DFT results

Fe3Ge in Pm-3m, +2% uniaxial strain along [001], other dimensions held
functional: PBEsol
net moment: 1.57 μB per atom
experimental value: unstrained Fe3Ge (cubic L1_2 (ε1), Pm-3m): saturation moment per atom 1.65 μB (0 K)

MnCo3Al2 in P4/mmm, tetragonal
functional: PBEsol+SOC
net moment: 0.70 μB per atom